Simulation summary

r²SCAN on r²SCAN+rVV10 geometries predicts that a free-standing (011) film of 5 cation layers cut from polar orthorhombic (Pmn21) HfO2 (indexed on a 3.4 × 5.1 × 3.8 Å cell, with 2 × (O replaced by NH) on each face per 43 Å² cell) (remark: not checked against measurements; includes the effect of the field from its faces' net charge; it may have no barrier to the lower form; rough, as the bare film leaves this phase; only metastable) has a reaction energy ΔE per replacement of O with NH on the pristine film, consuming NH3 and releasing H2O (negative if favourable) of 2.066 eV. r²SCAN on r²SCAN+rVV10 geometries gives a polar o-phase (Pca21) Hf0.5Zr0.5O2 (011) film with 8 layers of metal ions and vacuum on both sides (polar axis c, Hf and Zr in alternate planes, with 1 H2O taken up on each face and 1 × (H⁺ taken off on the positive face and H⁺ added on the negative face) per 37 Å² cell) (remark: not checked against measurements; the bare film is only metastable) a reaction energy ΔE_rxn for H2O uptake (per cell, bare-film reference, negative if downhill) of -4.419 eV.